{"compound": "BaPbSn2O6", "space_group": "Pmm2", "system": "+1% isotropic strain within the (100) plane", "method": "DFT (PBE)", "longest distance from Ba to its first shell of neighbours [Å]": 3.122, "strain normal to the (100) plane [%]": -0.616}
{"compound": "ordered Ba0.5Ca0.5TiO3", "space_group": "Amm2", "system": "-1% isotropic strain within the (001) plane", "method": "r2SCAN meta-GGA", "longest distance from Ba to its first shell of neighbours [Å]": 2.888, "strain normal to the (001) plane [%]": 0.662}
{"compound": "BaCaSi4", "space_group": "C2221", "system": "+0.75% biaxial strain in the (010) plane", "method": "DFT (PBEsol)", "longest distance from Ba to its first shell of neighbours [Å]": 4.018, "strain normal to the (010) plane [%]": -0.393}
{"compound": "BaN2", "space_group": "C2/c", "system": "uniaxial strain ∥ [100]: -3.6%", "method": "r2SCAN meta-GGA", "longest distance from Ba to its first shell of neighbours [Å]": 3.058, "mean transverse strain [%]": 1.271}
{"compound": "Ba2TiSnO6", "space_group": "Pmm2", "system": "+2.4% isotropic strain within the (100) plane", "method": "DFT (PBE)", "longest distance from Ba to its first shell of neighbours [Å]": 3.072, "strain normal to the (100) plane [%]": -1.469}
{"compound": "Ba2YTaF12", "space_group": "C222", "system": "uniaxial strain ∥ [010]: -1%", "method": "DFT (PBEsol)", "longest distance from Ba to its first shell of neighbours [Å]": 3.102, "mean transverse strain [%]": 0.466}
{"compound": "BaSrZr2O6", "space_group": "Imm2", "system": "-3% biaxial strain in the (010) plane", "method": "DFT (PBEsol)", "longest distance from Ba to its first shell of neighbours [Å]": 3.109, "strain normal to the (010) plane [%]": 1.968}
{"compound": "BaTiO3", "space_group": "Amm2", "system": "+2% isotropic strain within the (001) plane", "method": "DFT (PBEsol)", "longest distance from Ba to its first shell of neighbours [Å]": 2.889, "strain normal to the (001) plane [%]": -0.957}
{"compound": "Ba3HfTi2O9", "space_group": "Cm", "system": "-2.25% isotropic strain within the (001) plane", "method": "DFT (PBEsol)", "longest distance from Ba to its first shell of neighbours [Å]": 2.916, "strain normal to the (001) plane [%]": 1.351}
{"compound": "Ba2OI2", "space_group": "Cmmm", "system": "uniaxial strain ∥ [010]: +1%", "method": "DFT (PBE)", "longest distance from Ba to its first shell of neighbours [Å]": 2.627, "mean transverse strain [%]": -0.280}
{"compound": "BaZn2", "space_group": "Imma", "method": "DFT (PBE)", "longest distance from Ba to its first shell of neighbours [Å]": 4.562}
{"compound": "Ba3ZrTi2O9", "space_group": "Cmm2", "system": "external pressure of 5 GPa", "method": "DFT (PBEsol)", "longest distance from Ba to its first shell of neighbours [Å]": 2.932, "change in volume [%]": -3.191}
{"compound": "Ba4Ti3O10", "space_group": "Cmce", "system": "uniaxial strain ∥ [010]: -2.4%", "method": "DFT (PBEsol)", "longest distance from Ba to its first shell of neighbours [Å]": 2.835, "mean transverse strain [%]": 0.536}
{"compound": "BaPbZr2O6", "space_group": "Pmm2", "system": "+3% uniaxial deformation along [001], cell otherwise fixed", "method": "DFT-LDA", "longest distance from Ba to its first shell of neighbours [Å]": 3.209}
{"compound": "Ba2LaCu2TlO7", "space_group": "Pmm2", "system": "uniaxial strain ∥ [001]: +0.5%", "method": "r2SCAN meta-GGA", "longest distance from Ba to its first shell of neighbours [Å]": 2.939, "mean transverse strain [%]": -0.163}
{"compound": "ordered Ba0.5Sr0.5TiO3", "space_group": "Imm2", "method": "DFT (PBE)", "longest distance from Ba to its first shell of neighbours [Å]": 2.963}